DFT results

According to r²SCAN+rVV10, the reaction O-H* + TiCl4 → O-TiCl3* + HCl on amorphous TiO2 surface with an OH density of 4.1 nm⁻² (1.46 nm² cell) (remark: one patch of a glass that a learned potential made) has a length of the new Ti-O bond in the product of 2.01 Å.
According to ωB97X-D3(BJ), MoO2Br2 + Si2H6 → Mo(SiH3O)2Br2 (addition, gas phase) has a Si-Si distance (broken bond, in the product) of 5.42 Å, a Si-Si Mayer bond order (broken bond, in the product) of 0.00, a Si-O distance (new bond in the product) of 1.67 Å, a Si-O Mayer bond order (new bond in the product) of 0.98, a Hirshfeld charge on the Mo in the product of 0.73 e and a Hirshfeld charge on the Si at the reaction site in the product of 0.38 e.
According to r²SCAN-D4//rev-vdW-DF2, solid W(C5Me5)(CH2SiMe3)O2 (CH2SiMe3 has SMILES C[Si](C)(C)[CH2-]) (molecular crystal, space group Pnma, 4 formula units per primitive cell) (remark: the same calculation in rev-vdW-DF2 missed its lab check on differences between like compounds) has a static sublimation energy (no vibrations) of 115.6 kJ/mol, a sublimation enthalpy at 298 K (estimated as the static energy minus 2RT) of 110.7 kJ/mol and a D4 dispersion part of the static sublimation energy of 71.3 kJ/mol.
According to r²SCAN-D4//ωB97X-D3(BJ), the SF5CF2 + F channel of gas-phase CF3SF5 dissociation (parent molecule: trifluoromethylsulfur pentafluoride) (remark: not checked against measurements) has a bond dissociation energy at 0 K of 5.10 eV.
According to r²SCAN+rVV10, Pt_Mo with adjacent adsorbed H in monolayer 2H-MoS2 without substrate (remark: such values missed their lab check) has a transition level above valence band (+2/+1) of -0.59 eV, a transition level below conduction band (+2/+1) of 2.36 eV, a transition level relative to the vacuum level (+2/+1) of -6.75 eV, a transition level above valence band (+1/0) of 0.46 eV, a transition level below conduction band (+1/0) of 1.31 eV and a transition level relative to the vacuum level (+1/0) of -5.70 eV.
At the DFT (PBEsol) level, the band of the O-H stretch of hydrogen-bonded OH bonded to Si (the 3rd highest in wavenumber of 3 such; one mode per cell) at the reacting site after the step O-H* + SiMe3(NMe2) → O-SiMe2(NMe2)* + CH4 on a-SiO2 (4.1 OH/nm²) (1.5 nm² cell) (remark: not checked against measurements; one small patch, and a learned potential made the glass; the product may have lower forms; rough, from few k-points) shows an infrared intensity (per cell, summed over both in-plane directions) of 3300 km/mol.
According to r²SCAN+rVV10//rev-vdW-DF2, the reaction 1/2 [CoCl2]2(g) + 5/3 SiH3CH3(g) → CoSi(s) + 2/3 SiCl3CH3(g) + 5/2 H2(g) + CH3(g) (remark: this method missed its lab check, putting depositions too far uphill) has an electronic reaction energy of -1.14 eV, a reaction free energy with each gas at 1 bar (200 °C) of -2.17 eV, a reaction free energy with each gas at 1 bar (300 °C) of -2.34 eV and a reaction free energy with each gas at 1 bar (400 °C) of -2.52 eV.
According to LAK + Boltzmann transport with a constant mean free path, cubic ZrH2 (r2SCAN structure) (remark: the same calculation in r2SCAN missed its lab check; the lattice has imaginary phonons at 295 K in one or more functionals) has an apparent carrier density from the size of the mean Hall coefficient at 295 K of 3.83 ×10²² cm⁻³ and a Hall mobility at 295 K per nm of mean free path of 1.20 cm²/(V s).
According to hybrid DFT (HSE06), Ti on Hf's site in HfO2 in Pca21 (net spin 1 μB at charge +1 and 0 μB at charge 0) (remark: the same atoms are lower as another defect; from an extrapolated curve; such barriers missed their lab check, and real ones can be far lower) has a classical capture barrier from the configuration-coordinate curves (hole capture at charge 0) of 0.10 eV and a Marcus capture barrier (hole capture at charge 0) of 0.12 eV.
According to RPBE, a Si dangling bond (backed by two Si and one Ge, a centre of the Pb family) near the interface of SiO2 on Si0.75Ge0.25(001) coherently strained to Si (0.9 Å into the Si0.75Ge0.25 from interface 1, total charge 0, reaction: Si-H + HF → Si-F + H2) (remark: one path at one site in one model; the products have a lower arrangement; not checked against measurements) has a reverse barrier of 1.80 eV and a reaction energy (final less initial state) of -0.40 eV.
According to rev-vdW-DF2, the reaction MoOCl4* + AlH2* → MoOCl3* + AlH2Cl* on Mo(110) (remark: this method puts whole depositions too far uphill) has a reaction energy (each species adsorbed separately) of -0.84 eV.
According to DFT (r2SCAN), an O atom (bonded to 3 In and 1 Zn; 3.21 Å from the defect) at an O vacancy holding one H (charge -1; as H on metal; the missing O was bonded to 3 In and 1 Ga; nearest metals Zn at 1.4 Å, In at 1.8 Å, In at 2.3 Å, Ga at 3.0 Å and Ga at 3.5 Å) in amorphous InGaZnO4 of low density (5.53 g/cm³) (remark: not checked against measurements; a learned potential made the glass; metals trap two of the electrons, and in HSE06 such forms are almost never as stable as charge +1; includes a lasting rearrangement of the glass; without the cell's charged background, about 0.2 eV higher per unit of positive charge; with the core hole its sign may differ) has an initial-state O 1s binding-energy shift (relative to its element's mean in the defect-free film) of -0.35 eV and an initial-state O 1s binding-energy shift (relative to the same atom without the defect) of -0.01 eV.
At the PBEsol on r²SCAN+rVV10 geometries level, Al_Zr at the 180° domain wall on (010) in polar orthorhombic ZrO2 (space group Pca2_1) (with the tetragonal pattern kept and the polar layers in register, charge -1, defect at (0, 0, 0) of the non-polar parent's cell, one defect per 54 Å² of wall, wall moving with oxygen staying in its cation tetrahedron) (remark: not checked against measurements) shows a barrier for the same area of wall without the defect of 0.098 eV.
According to rev-vdW-DF2//r²SCAN+rVV10, MoCl5 adsorbed on a full inhibitor layer of (dimethylamino)trimethylsilane (bound by SiMe3(NMe2) → SiC3H9* + C2H6N*; 1.3 per nm²), less one molecule per cell, on bare C54-phase TiSi2(001) (1.57 nm² cell) (remark: not checked against measurements; the inhibitors move aside, over an unknown barrier; the slab has a lower form) has a molecular adsorption energy (negative if bound) of -7.19 eV.
At the ωB97M-V//r²SCAN+rVV10 with a CCSD(T) cluster correction level, the etch step (*O)(*Si)(*SiH)SiF + HF(g) → (*O)(*Si)SiF2 + *SiH2 (HF breaking the Si-Si dimer bond; O inserted in one of its back bonds) on Si(100)-(2×1) passivated with one H per dimer atom (two per dimer) (1.18 nm² cell) (remark: not checked against measurements) shows an adsorption energy before reaction (negative if bound) of -0.34 eV and a reaction energy (from the separated reactants to the product) of -1.95 eV.
According to hybrid DFT (HSE06), SrHg2 in P6/mmm (r2SCAN structure) (remark: the lattice has imaginary phonons at 295 K in one or more functionals) has a mean Fermi velocity of 8.39 ×10⁵ m/s.
According to ωB97M-V//r²SCAN+rVV10, the etch step *Ga + *AsH2 + HF(g) → *Ga-F + AsH3(g) (HF turning AsH2 into AsH3; once the site has reacted with 1 HF) on GaAs(110), with one OH on each top Ga and one H on each top As (1.35 nm² cell) (remark: not checked against measurements; the surface is metastable, as it has a lower form) has an adsorption energy before reaction (negative if bound) of -0.84 eV.
According to PBEsol + non-self-consistent spin-orbit coupling on rescaled r²SCAN geometries, a free-standing [111] nanowire (d = 0.47 nm) of Ag in Fm-3m, no. 225 (7 atoms per repeat, 300 K, current along the wire) (remark: not checked against measurements; run without spin, though it may be magnetic) has a ballistic conductance (Fermi level shifted by -0.2 eV) of 2.06 G₀, a ballistic conductance (Fermi level shifted by -0.1 eV) of 2.00 G₀, a ballistic conductance (Fermi level shifted by +0.1 eV) of 1.01 G₀ and a ballistic conductance (Fermi level shifted by +0.2 eV) of 0.343 G₀.
At the LAK on r²SCAN geometries level, an H on metal at an O vacancy holding one H (charge -1; with two electrons trapped on metals) in In-Ga-Zn oxide (amorphous, 2:1:2 metal atomic ratio) (remark: such values missed their lab check, which had only other elements; a learned potential made the glass; most sites may ionize in a larger cell; some sites aren't minima in HSE06; some sites include a lasting rearrangement of the glass; most sites are probably less stable than at charge +1) shows a size of the quadrupole coupling C_Q of ²H (mean over 10 sites) of 0.064 MHz, a size of the quadrupole coupling C_Q of ²H (lowest of 10 sites) of 0.031 MHz, a size of the quadrupole coupling C_Q of ²H (highest of 10 sites) of 0.094 MHz and a scatter (1σ) of the size of the quadrupole coupling C_Q of ²H (over 10 sites) of 0.019 MHz.
At the B3LYP-D4/C-PCM level, the oxidation of the Ge–Sn bond in the GeSn cluster model GeH3-SnH3 by HO2⁻ in water (3 further explicit waters, etchant at 1 mol/L, one-step oxidation) (remark: this method missed its lab check) shows a Gibbs energy rise at 25 °C (between the two points that set ωB97M-V's barrier) of 98.6 kJ/mol.
At the hybrid DFT (HSE06) level, a Li interstitial defect (Li_i) in alpha-quartz GeO2 (with the pure elements as reservoirs) (remark: a lower state may be missing; not checked against measurements) shows a formation energy with Fermi level in mid gap of -3.12 eV, a most stable charge with Fermi level in mid gap of 1 e and a formation energy with Fermi level at valence band top (charge +1) of -6.04 eV.
At the DD-RSH-CAM level, a Co interstitial defect (Co_i) in B4C in Cm, no. 8 (remark: a lower state may be missing; this method missed its lab check) shows a highest stable charge of 2 e and a lowest stable charge of -1 e.
According to RPBE//rev-vdW-DF2, the reaction Ru(CH2CHCHCH2)(PhEt)* → Ru(CH2CHCHCH)(PhEt)* + H* on Ru(0001) precovered with 3.8 NH per nm² (1.59 nm² cell, PhEt: ethylbenzene) (remark: the reactant is unbound in this method, so this means little) has an activation barrier from the adsorbed reactant of 0.69 eV.
At the harmonic transition-state theory on r²SCAN+rVV10//rev-vdW-DF2 level, the reaction acac* → CH3C(O)CHC(CH2)O* + H* on Si-terminated IrSi(011) (axes b < a < c) (acac: acetylacetonate) (remark: the same calculation in rev-vdW-DF2 missed its lab check on barriers) shows a log10 of the forward rate constant in s⁻¹ (200 °C) of 9.7, a log10 of the forward rate constant in s⁻¹ (300 °C) of 10.5, a log10 of the forward rate constant in s⁻¹ (400 °C) of 11.0 and a log10 of the backward rate constant in s⁻¹ (300 °C, per site at unit coverages) of 5.1.
According to HSE06 on r²SCAN geometries, an O atom (bonded to 3 In and 1 Ga at 1.83 to 2.61 Å) in In-Ga-Zn oxide (amorphous, 2:2:1 metal atomic ratio) (defect-free, quenched sample 4) (remark: such values missed their lab check; a learned potential made the glass; the sign means little, as η is near 1) has a quadrupole coupling C_Q of ¹⁷O of -2.84 MHz.
According to r²SCAN ΔSCF on r²SCAN+rVV10 geometries, a C atom (bonded to 3 H and Si; one of 3 alike) of intact adsorbed SiMe3(NMe2) on ZrO2(-111) (monoclinic, clean surface) (coverage 0.75 per nm²) (remark: not checked against measurements) has a core-level C 1s binding-energy shift (relative to C bonded to 3 H and Si in gaseous SiMe3(NMe2)) of 0.21 eV, an initial-state part of the C 1s shift (relative to C bonded to 3 H and Si in gaseous SiMe3(NMe2)) of 1.08 eV and a final-state (screening) part of the C 1s shift (relative to C bonded to 3 H and Si in gaseous SiMe3(NMe2)) of -0.87 eV.
According to harmonic transition-state theory on optB88-vdW//rev-vdW-DF2, the splitting of adsorbed MoOBr2 into adsorbed MoBr2 and one oxygen adatom on the silicon-terminated (10-11) plane of hexagonal MoSi2 (remark: the same calculation in rev-vdW-DF2 missed its lab check on barriers) has a log10 of the forward rate constant in s⁻¹ (200 °C) of -0.1, a log10 of the forward rate constant in s⁻¹ (300 °C) of 2.2, a log10 of the forward rate constant in s⁻¹ (400 °C) of 3.8 and a log10 of the backward rate constant in s⁻¹ (300 °C, per site at unit coverages) of 5.6.
At the r²SCAN+rVV10 level, the reaction N-H* + Hf(NMe2)4 → N-Hf(NMe2)3* + HNMe2 (Hf(NMe2)4 = tetrakis(dimethylamido)hafnium) at a full inhibitor layer of HCOOH (bound by HCOOH + NH2* → CHO2* + NH3; 4.3 per nm²), less one molecule per cell, on amorphous Si3N4 with surface densities of 4.3 NH2 and 4.3 NH per nm² (1.16 nm² cell) (remark: not checked against measurements; its edge-sharing tetrahedra may be unusually reactive; one patch of a glass that a learned potential made; other bonds change too; the separated products may be too high; the slab has a lower form) shows a reaction energy (from the separated reactants to the separated products) of -1.84 eV.
At the ωB97M-V//ωB97X-D3(BJ) level, gaseous Rh(CH3NC(CH3)NCH2)(CO)2 shows a ground-state spin multiplicity of 2.
At the LAK level, CaZnPb in P63/mmc, no. 194 (r2SCAN structure) shows a product ρλ of resistivity and mean free path (constant mean free path, along a) of 92.2 ×10⁻¹⁶ Ω m², a product ρλ of resistivity and mean free path (constant mean free path, along c) of 371 ×10⁻¹⁶ Ω m² and a product ρλ of resistivity and mean free path (constant mean free path, from the conductivity's mean over directions) of 123 ×10⁻¹⁶ Ω m².
According to B2GP-PLYP-D3(BJ)//ωB97X-D3(BJ), the capture of a free electron by vapor-phase SbH2(NH2) with dissociation to SbH2⁻ + NH2 (remark: not checked against measurements) has a thermochemical threshold energy at 0 K of 1.27 eV.
At the r²SCAN on r²SCAN+rVV10 geometries level, one NH3 molecule in a-Si:H (10% H, H12Si108 cell) (at one cell's bottleneck, centred 1.01 Å from the nearest atom of the undisturbed glass, closest contact N to Si 1.89 Å) (remark: not checked against measurements; a learned potential made the glass; bonds of the glass change; for the intact gas, which may also react with the glass; the gas only turns or shifts at the saddle; the barrier is only a lower bound for its path; a lower path may be missing; the top is approximate, as no saddle converged) shows a barrier to permeation (highest point of the easiest path through the glass, relative to the free gas) of 4.43 eV and a barrier to diffusion (highest point of the easiest path through the glass, relative to the lowest site) of 5.33 eV.